α-quartz SiO2 in P3221, P on Si's site next to a vacancy of Si, net spin 1 μB at charge 0 and 0 μB at charge -1, in a metastable form at charge -1; HISS; offset ΔQ of the potential energy curve minima for charge states 0 and -1 6.85 amu^½ Å; maximum atomic displacement between charge states 0 and -1 0.98 Å
3C-SiC in F-43m, Pt on Si's site, net spin 2 μB at charge 0 and 3 μB at charge -1; DD-r2SCAN (remark: the spin is unsure); offset ΔQ of the potential energy curve minima for charge states 0 and -1 0.74 amu^½ Å; maximum atomic displacement between charge states 0 and -1 0.06 Å